## β-Ga₂Se₃ (space group Cc, monoclinic), Mg substituting for Ga
the study of a defect (r²SCAN, along one configuration coordinate) results
full width at half-maximum (FWHM) of the defect-related PL band at 300 K: 0.30 eV
Huang-Rhys factor of the defect: 9.2

## β-CdP₂ (space group P4₃2₁2, tetragonal), Ga substituting for P
the study of a defect (r²SCAN, along one configuration coordinate) results
full width at half-maximum (FWHM) of the defect-related PL band at 300 K: 0.23 eV
Huang-Rhys factor of the defect: 9.1

## anticotunnite Li₂O, P substituting for O
the study of a defect (r²SCAN, along one configuration coordinate) results
full width at half-maximum (FWHM) of the defect-related PL band at 300 K: 0.70 eV
Huang-Rhys factor of the defect: 14.2

## zircon-type ScVO4 (space group I41/amd), Zn on Sc's site
the study of a defect (r²SCAN, along one configuration coordinate) results
full width at half-maximum (FWHM) of the defect-related PL band at 300 K: 0.55 eV
Huang-Rhys factor of the defect: 9.9